Computed values

According to scalar-relativistic ωB97M-V, an isolated pair of neutral B and Mo atoms (lowest electronic state found, head-on collision, by centre-of-mass energy) (remark: not checked against measurements) has a closest-approach distance at 1000 eV of 0.3789 Å and a closest-approach distance at 3000 eV of 0.2359 Å. According to transition-state theory on rev-vdW-DF2//r2SCAN+rVV10, the etch step (*Si)GeCl3 → *SiCl + GeCl2(g) (GeCl2 leaving; once the site has reacted with 2 HCl) on dimerized Si₀.₅Ge₀.₅(100)-(2×1) with all dimer atoms singly capped by chlorine (at the Ge that starts bonded to Cl at 2.15, Cl at 2.16, Cl at 2.16 and Si at 2.45 Å, whose 2.16 Å bond breaks, whose 2.45 Å bond breaks, 1.22 nm² cell) (remark: r2SCAN+rVV10 missed its lab check on barriers; includes the strain of a crowded layer; one random arrangement of the alloy) has a log10(k/s⁻¹) for barrier crossing at 25 °C of 2.4, a log10(k/s⁻¹) for barrier crossing at 250 °C of 6.9 and a log10(k/s⁻¹) for barrier crossing at 600 °C of 9.4. According to r2SCAN+rVV10, α-cristobalite SiO₂(101) (4.9 single silanols per nm²) with adsorbed CO (coverage 0.61 per nm², intact) has a distortion energy of the surface on adsorption of 0.03 eV, an adsorbate distortion energy of 0.00 eV, an adsorbate-slab interaction energy, excluding deformation energies of -0.25 eV, a nonlocal vdW term of the adsorption energy of -0.09 eV, a zero-point vibrational energy difference upon adsorption of 0.03 eV and a maximum adsorbate vibrational wavenumber (harmonic approximation) of 2212 cm-1. At the GGA-PBEsol level, germanium-alloyed rutile TiO₂ containing 1 Ge in place of Ti per 8 formula units ((001) film at +2% biaxial strain, space group P1, the ideal rutile cell's axes a ≤ b, single domain at 0 K and fixed strain) (remark: the same calculation in r2SCAN+rVV10 missed its lab check; functionals disagree on whether it's polar; the cell is polar, so this may be a frozen ferroelectric's response; undoped rutile TiO2 comes out much too soft) shows a minimum eigenvalue of the total (electronic + ionic) dielectric tensor of 78.5, an intermediate principal value of the static permittivity tensor of 222 and a largest principal static dielectric constant of 680. According to PBE0-D3(BJ), the gas-phase reaction BCl2(SMe) → BCl2 + SMe has a d(B-S) to the leaving ligand in the reactant of 1.776 Å, a total Mayer-Wiberg bond order to the leaving ligand of 1.34, a compliance-based force constant of the bond that breaks of 355 N/m, a sum of Bader atomic charges over the leaving ligand in the reactant of -0.53 e and an electronic bond dissociation energy without fragment relaxation of 442 kJ/mol. At the transition-state theory on rev-vdW-DF2//r2SCAN+rVV10 level, the reaction HfCl4 → HfCl3* + Cl* at a full inhibitor layer of acetic acid (bound by AcOH → C2H3O2* + ½ H2; 7.4 per nm²), less one molecule per cell, on clean W(110) surface (1.48 nm² cell, gas at 10 Pa) (remark: not checked against measurements; the inhibitors move aside, over an unknown barrier; with estimated vibrations) shows a common logarithm of the forward reaction rate coefficient (per second, from the adsorbed state) at 250 °C of -10.8. According to r²SCAN, a substitutional Ir impurity at the Hf site in monoclinic hafnium dioxide in P2₁/c (net spin 0 μB at charge +1 and 1 μB at charge 0) (remark: the spin is unsure) has a ΔQ (+1/0) of 3.53 amu^½ Å and a maximum displacement of any atom between the q = +1 and q = 0 geometries of 0.35 Å. At the HSEsol level, a substitutional Sn impurity at the In site paired with a substitutional Li impurity at the Zn site in IGZO in P2/m (with its cations ordered, in its lowest form at each charge) (remark: the pair may not be bound; the supercell may bias an open shell's anisotropy; not checked against measurements) shows a linear strain dependence of the formation energy under in-plane biaxial tension on (001), defect charge +1, Fermi level pinned at the valence band edge of 72 meV/% and a strain derivative of the defect formation energy under uniaxial tension along [100], charge state +1, Fermi level at the VBM of 16 meV/%.